{"formula": "Mo(110) (clean surface)", "case": "surface Mo atom (bonded to 10 Mo, and to Cl of the adsorbate; level with the adsorbate-free surface's top heavy atom; one of 6 alike) beside the adsorbed product of the step MoCl5 → MoCl4* + Cl*, θ = 0.89 nm⁻²", "xc": "RPBE ΔSCF on r2SCAN+rVV10 geometries", "remark": "its lab check passed, but had no case like this; the product may have lower forms", "BE(Mo 3d5/2) relative to the Fermi edge with single-line experimental calibration [eV]": 227.70, "Mo 3d5/2 relative binding energy (substrate line set to zero) [eV]": -0.20}